* Ca2CdAl7 [P4mm, no. 99]: PBEsol elastic stiffness constant C33 139.4 GPa, elastic stiffness constant C44 34.82 GPa, VRH Poisson's ratio 0.267, longitudinal wave velocity of the polycrystalline aggregate 5.833 km s⁻¹, polycrystalline shear wave velocity 3.290 km s⁻¹, elastic Debye temperature θ_D 395.4 K